Task: estimate the DFT-r2SCAN result for K3Mn2P2F (Imm2).
Answer: computed energy gap 0.58 eV

Q: What does r2SCAN+U give for NaFe3Ge2O8 (Pmna)?
A: The magnetic moment is 0.00 Bohr magnetons per atom.

Q: What does DFT-PBE give for Pb2BrF3 (#164)?
A: The enthalpy of formation is -1.96 eV atom⁻¹.

Q: What does DFT-HSE06 give for NaB4F13 (#1)?
A: The computed min. direct gap is 10.56 eV.

Q: What does DFT-HSE06 give for Ni3La4O9 (#71)?
A: The computed min. direct gap is 1.84 eV.

Task: estimate the DFT-r2SCAN result for YLi6Sb3 (#71).
Answer: enthalpy of formation -0.83 eV atom⁻¹

Q: What does r2SCAN+U give for Ni6RhO8 (Fm-3m)?
A: The enthalpy of formation is -1.13 eV atom⁻¹.

Q: What does DFT-PBE give for KFeAuAs2 (I-4m2)?
A: The enthalpy of formation is -0.19 eV atom⁻¹.